Computed values

Within rev-vdW-DF2, Si in place of one N atom in the top plane of the N-terminated ε-TaN(10-11) surface (Si relaxes off the site) (remark: metastable, as the impurity lies lower away from the site) is found to have a height of Si above the clean surface's top atoms of 0.95 Å, a displacement of Si from the lattice site of 0.96 Å, a distance from Si to the nearest Ta of 2.48 Å, a Bader charge of Si of -0.68 e and a largest displacement of a host atom of 0.11 Å.